First-principles data

With PBEsol on r²SCAN+rVV10 geometries, we obtain for an unsupported (111) nanosheet comprising 5 cationic layers of orthorhombic Pca21-Hf0.5Zr0.5O2 (polar axis c, Hf and Zr in alternate planes, with 1 × (O²⁻ added on the positive face and O²⁻ taken off on the negative face) per 45 Å² cell) (remark: not checked against measurements) an E(parent bulk) − E(monoclinic P21/c bulk) of 55.2 meV per cation.
With LDA on r²SCAN+rVV10 geometries, we obtain for an isolated slab with 8 metal-atom layers built from bulk P42/nmc ZrO2 in the (112) orientation (reference cell for hkl: 3.6 × 3.6 × 5.2 Å, adsorbate loading per face: 5 H2O per 37 Å²) (remark: not checked against measurements) an E(parent bulk) − E(monoclinic P21/c bulk) of 54.7 meV per cation.
Calculations on a free-standing (112) film of 8 cation layers cut from tetragonal (P42/nmc) HfO2 (indexed on a 3.6 × 3.6 × 5.2 Å cell, with 2 H2O taken up on each face per 36 Å² cell) with r²SCAN+rVV10 (remark: not checked against measurements) yield an E(parent bulk) − E(monoclinic P21/c bulk) of 127.8 meV per cation.